Crystal & Symmetry & System & Functional & Remark & Result \\
\hline
C3H6N6O5 & P21/c & at 3 GPa & DD-r2SCANH & - & calculated min. direct gap 4.520 eV \\
Au$_4$Li$_3$NaBr$_8$ & R$\bar{3}$m & under biaxial strain of +2.4% in the (0001) plane, other dimensions fixed & DFT-PBEsol & - & elastic strain energy 2.226 meV atom⁻¹; mean in-plane stress σ$_∥$ (positive = tensile) 0.551 GPa \\
Zr$_2$SiC & P6$_3$/mmc & (0001) plane strained biaxially by +1% & revTPSS & - & near-Fermi-level density of states (DOS, window half-width ≈ 0.2 eV) 0.377 states/eV per atom \\
BiTe$_2$ & C2/m & - & PET-OMat-S (machine-learned potential) & - & volume 35.7 Å³ per atom \\
Li$_3$Pt$_2$ & I4/mmm & - & OFR2 & - & near-Fermi-level density of states (DOS, window half-width ≈ 0.2 eV) 0.376 states/eV per atom \\
Bi$_3$Al$_2$Ga & P3m1 & keeping the GaAl$_2$Sb$_3$ lattice & HSE12 & - & calculated electronic band gap 0.40 eV \\
C$_{20}$H$_{16}$Br$_4$FeS$_8$Se$_8$ & P$\bar{1}$ & - & optB88-vdW & - & net magnetization 0.08 μ_B/atom \\
BaCuZn2 & Cmcm & +1% biaxial strain in the (100) plane & DFT-r2SCAN & - & elastic strain energy 1.030 meV atom⁻¹; mean in-plane stress σ$_∥$ (positive = tensile) 0.822 GPa \\
Nb$_4$B$_2$PtSe & P$\bar{6}$m2 & - & optB88-vdW & - & near-Fermi-level density of states (DOS, window half-width ≈ 0.2 eV) 0.479 states/eV per atom \\
Al$_5$PtRu$_5$Nb & I$\bar{4}$m2 & - & DFT-r2SCAN & - & elastic tensor component C$_{33}$ 394.5 GPa; elastic tensor component C$_{44}$ 120.2 GPa; ν (Hill average) 0.269; isotropic aggregate V$_P$ 6.509 km/s; speed of sound (shear waves, polycrystal) 3.660 km/s; Debye characteristic temperature from elastic data 505.6 K \\
Cu$_7$Nb & Fm$\bar{3}$m & - & DFT (LDA) & doubtful: the smearing may have much effect on the result & net magnetization 0.00 μ_B/atom \\
Co$_3$Fe$_2$V$_2$ & R3m & - & DFT-PBEsol & - & ΔH$_f$ 0.09 eV per atom \\